Simulation summary

Task: estimate the PBEsol result for the band of the O-H stretch of weakly hydrogen-bonded OH bonded to Si (the lower in wavenumber of 2 such; 2 modes per cell) at the reacting site before the step O-SiMe3* + Sn(NMe2)4 → O-Sn(NMe2)3* + SiMe3(NMe2) (earlier: SiMe3(NMe2) binds at O-H and loses NMe2 as HNMe2) on α-cristobalite SiO2(101) with 4.9 single silanols per nm² (1.6 nm² cell) (remark: not checked against measurements; rough, from few k-points).
Answer: IR intensity per cell summed over both in-plane directions 1000 km/mol